Simulation summary

Hg₄CdSe₂Te₃ (Imm2), biaxially strained by -1% in the (010) plane / r²SCAN / volume 33 Å³/atom
GaAl5As5Sb (P3m1) / PET-OMat-S (machine-learned potential) / volume 25 Å³/atom
Cu₃TaS₂Te₂ (Cmm2) / r2SCAN+rVV10 / calculated band gap 1.4 eV
SrHfO₃ (Cmcm), biaxially strained by -1.5% in the (001) plane / r²SCAN (remark: without LO-TO splitting) / highest zone-center phonon 744 cm-1
Ba₂TiPdO₆ (Fm3̄m) / GGA-PBEsol / bulk modulus 171 GPa
rhombohedral perovskite BiAlO₃ / r²SCAN (remark: without LO-TO splitting) / highest zone-center phonon 743 cm-1
Ag₂ZnVTe₄ (I4̄) / PET-OMat-S (machine-learned potential) / bulk modulus 42 GPa
NbHfB₂ (Amm2) / r²SCAN / electron-phonon coupling constant λ 0.332 / electrons' mean free path at 300 K 9.236 nm
ZrNiCuAl (P-3m1) / DFT-LDA / density of states within about 0.2 eV of the Fermi level 0.539 states/eV per atom
Y₃Sc₂InN₆ (Cmmm) / PET-OMAD-S (machine-learned potential) (remark: without LO-TO splitting) / highest zone-center phonon 552 cm-1
RbNa2H3 (Immm), -0.75% uniaxial strain along [001] / r2SCAN0 / calculated band gap 5.0 eV
KCuCl₂ (R3̄m), biaxially strained by +2% in the (0001) plane / DFT-LDA / volume 33 Å³/atom
Pb₂Ge₂STe₃ (R3m), biaxially strained by +1.2% in the (0001) plane / GGA-PBEsol / energy relative to the unstrained cell 1.962 meV/atom / mean in-plane stress, positive in tension 0.922 GPa
Rb₄IBr₃F₄ (Amm2) / r²SCAN / calculated band gap 2.3 eV
wurtzite CdS (P6₃mc) / optB86b-vdW / lowest optical phonon at the zone centre (negative if imaginary) 41.13 cm⁻¹
InGaSSe₂ (Cc), -1.5% biaxial strain parallel to (010), zero out-of-plane strain / HISS / calculated band gap 2.5 eV
Mg5S4Te (I-4m2) / PBE0-1/3 / volume 24 Å³/atom
InCuSn (F4̄3m) / r²SCAN / density of states within about 0.2 eV of the Fermi level 0.344 states/eV per atom / mean Fermi velocity 11.64 10⁵ m/s / Drude plasma energy (mean over directions) 7.646 eV / resistivity times mean free path, ρλ (mean over directions) 10.33 10⁻¹⁶ Ω m²
HfSiC₂ (Pmc2₁), biaxially strained by -3.6% in the (001) plane / r²SCAN / volume 12 Å³/atom
CoPS (P213) / r2SCAN+rVV10 / formation energy -0.7 eV/atom
Ti₂LiSb₃ (P4̄m2) / r²SCAN / resistivity times mean free path, ρλ (along c) 39.91 10⁻¹⁶ Ω m²
In₆N₂P₂SbAs (P1) / GGA-PBEsol / bulk modulus 72 GPa
LiGaSeS (I2₁2₁2₁), biaxially strained by +1.5% in the (001) plane / GGA-PBEsol / volume 21 Å³/atom
CuAgTe₄O₁₀ (P1̄) / r2SCAN+D3(BJ) / electron effective mass 1.04 m_e